{"formula": "ilmenite-type SnTiO3", "sg": "R-3", "xc": "MN15-L", "computed direct gap Eg,dir [eV]": 1.740}
{"formula": "Br6 Mn1 Pt1", "sg": "R3̄, No. 148", "xc": "r2SCAN meta-GGA", "remark": "not the ground state", "computed bandgap [eV]": 1.07}
{"formula": "As1 C1 Ti1 W1", "sg": "P6̄m2, No. 187", "xc": "HSE06 hybrid DFT", "DOS near EF (about ±0.2 eV) [states/eV per atom]": 0.312}
{"formula": "Cd1 Li2 S1 Se2 Si1 Te1", "sg": "Cm, No. 8", "xc": "HSE06 hybrid DFT", "remark": "doubtful: it includes the strain energy of another functional's geometry", "mixing enthalpy with respect to Cm Li₂CdSiSe₃Te and Cm Li₂CdSiS₃Te [meV per atom]": -2.773}
{"formula": "Bi1 Cs2 F5 O1", "sg": "I4mm, No. 107", "xc": "r²SCAN+D3(BJ)-ATM", "average electron effective mass [m_e]": 1.24}
{"formula": "B2 N1 P1", "sg": "Pmn2₁, No. 31", "case": "at p = 12 GPa", "xc": "DFT (PBEsol)", "remark": "without LO-TO splitting", "maximum zone-center phonon frequency (no LO-TO splitting) [1/cm]": 1051}
{"formula": "Pd2GeSi", "sg": "Fm-3m", "xc": "DFT (PBEsol)", "bulk modulus [GPa]": 159}
{"formula": "In1 Rh1 Zr4", "sg": "P4/mmm, No. 123", "xc": "r2SCAN meta-GGA", "volume per atom [Å^3/atom]": 21.1}